Simulation summary

Formula	Space group	Theory	Remark	Heat of formation [eV/atom]
Au₃Mn	Pm-3m	WC	not the ground state	0.04